{"compound": "(101) surface of α-cristobalite SiO2 with 4.9 Q³ silanols/nm²", "system": "band of the torsion of OH bonded to Si (mixed with the bend of OH bonded to Hf; one mode per cell) at the reacting site after the step Hf-O-H* + SiH3(NiPr2) → Hf-O-SiH3* + HNiPr2 (earlier: HfCl4 binds at O-H and loses Cl as HCl, then H2O replaces the grafted group's Cl with OH, releasing HCl (three times)), 1.6 nm² per periodic cell", "method": "rev-vdW-DF2", "remark": "not checked against measurements; the product may have lower forms", "surface-normal component of the infrared intensity per cell [km/mol]": 3.9}
{"compound": "pair of neutral Mn and Ir atoms in vacuum", "system": "lowest state found, referenced to the free atoms", "method": "scalar-relativistic ωB97M-V", "remark": "not checked against measurements; lacks spin-orbit coupling, which matters here", "E_int at R = 1.6 Å [eV]": 5.510, "E_int at R = 1.8 Å [eV]": 0.936, "E_int at R = 2 Å [eV]": -0.833}
{"compound": "rhombohedral LAO", "space_group": "R-3c, no. 167", "system": "vacancy on the O sublattice, charge +2, atom: O with 2 Al at 1.77 to 1.89 Å and 4 La at 2.58 to 2.87 Å, 3.8 Å from the defect", "method": "r2SCAN ΔSCF", "remark": "such values missed their lab check", "O 1s core-level binding energy shift from the defect-free crystal [eV]": 0.67, "O 1s BE shift due to initial-state effects, relative to the perfect lattice [eV]": 0.53, "final-state term of the O 1s CLS (referenced to the defect-free bulk) [eV]": 0.14}
{"compound": "amorphous In-Zn oxide (In:Zn = 1:1)", "system": "Zn atom (neighbours O at 1.97, 1.99, 2.13 and 2.17 Å; H at 1.76 Å; nearest metal Zn at 2.92 Å; 1.76 Å from the defect) at interstitial H (charge 0; as H on metal; nearest metals Zn at 1.7 Å, Zn at 1.8 Å, In at 3.0 Å, In at 3.1 Å and Zn at 3.2 Å)", "method": "LAK on r2SCAN geometries", "remark": "a learned potential made the glass; the structure isn't a minimum in HSE06; this form is never the stable one in HSE06", "s contribution to the local spin moment in the PAW sphere [electrons]": -0.005, "p-orbital spin population in the atom's PAW sphere [electrons]": 0.024, "local d spin magnetization in the PAW sphere [electrons]": 0.052}
{"compound": "O vacancy with 2 added H atoms near the amorphous HfO2/amorphous InGaZn4O7 interface", "system": "0.2 Å deep in a-HfO2, measured from interface 1", "method": "HSE", "remark": "one site in one model", "total spin moment in charge state 0 [μB]": 0.00}
{"compound": "W (110), bare", "system": "reaction ZrCp(NMe2)3 → C11H22N3Zr* + H* (by C-H scission; ZrCp(NMe2)3 = (cyclopentadienyl)tris(dimethylamido)zirconium), in-plane cell area 1.13 nm²", "method": "optB88-vdW//r2SCAN+rVV10", "remark": "r2SCAN+rVV10 missed its lab check on barriers; crowded by its periodic images", "saddle-point energy relative to the isolated reactants [eV]": -2.81}
{"compound": "oxidation of the Si–H bond in the SiGe cluster model Si(GeH3)(SiH3)(OH)–H by H2O2 in aqueous solution", "system": "3 more waters included explicitly, 1 mol dm⁻³ etchant, oxidation proceeds stepwise", "method": "LC-ωPBE-D3(BJ)/SMD//B3LYP-D4", "remark": "this method missed its lab check; in ωB97M-V/SMD it lies below a neighboring minimum, so is no barrier from that side", "Gibbs free energy of the first transition state (Si-O bond formation and H transfer) relative to the separated reactants at 25 °C [kJ/mol]": 74.1}
{"compound": "SrNi2Ge", "space_group": "P63/mmc, no. 194", "system": "at the r2SCAN equilibrium geometry", "method": "r2SCAN + spin-orbit coupling", "average Fermi velocity [×10⁵ m/s]": 6.20}
{"compound": "ZrO2 in the polar orthorhombic Pca2_1 structure with Al replacing 6.25% and Ga replacing 6.25% of the cations, charge-balanced by vacancies on 3.12% of the O sites", "system": "cell and ions relaxed to zero stress, single Zr28Al2Ga2O62 SQS cell", "method": "r2SCAN+rVV10", "remark": "not checked against measurements; the polar phase is strongly distorted", "unit-cell dimension a [Å]": 5.261, "cell length b [Å]": 5.035, "c [Å]": 5.068}
{"compound": "β-silicon nitride", "space_group": "P63/m, no. 176", "system": "O-on-N substitution, N position 2c on the triad axis, defect with net charge +1", "method": "GGA-PBEsol", "oxygen–silicon distance for the 3 closest silicon neighbors [Å]": 1.80, "spring constant along the O–Si axis for each of the 3 nearest Si atoms [eV/Å²]": 5.3}
{"compound": "wurtzite GaN with La on 16.7% of the cation sites", "system": "(0001) film at -3% biaxial strain, one quasi-random Ga40La8N48 cell, uniform polarization reversal through the layered hexagonal structure", "method": "r2SCAN+rVV10", "average displacement of the anions with respect to the cations [Å]": 1.414, "effective charge per anion over the polarization reversal path [e]": -2.88}
{"compound": "Sc4NCl6", "space_group": "Pbam, no. 55", "system": "r2SCAN-relaxed structure, c < a < b", "method": "LAK + Boltzmann transport with a constant mean free path", "remark": "the same calculation in r2SCAN missed its lab check; so anisotropic that a polycrystal's value can lie far from the mean; numerically unsure, as it hardly conducts in one direction", "Hall carrier density at 295 K from the absolute value of the average Hall coefficient [×10²² cm⁻³]": 0.188}